{"compound": "bare a-HfO₂ slab", "system": "top Hf atom (originally bonded to 5 O) carrying 1 acnac (the surface has 1 H on its O atoms; acnac = 4-iminopent-2-en-2-olate), 1.19 nm² slab cell", "method": "r2SCAN+rVV10", "remark": "one patch of a glass that a learned potential made", "Bader atomic charge of Hf [e]": 2.73, "Q_Bader(ligands, total) [e]": -0.62, "Hf atom outward displacement [Å]": 0.36, "shortest bond distance from the Hf atom to the surface [Å]": 2.09, "CN of Hf to the surface (remaining bonds, excluding ligands)": 5}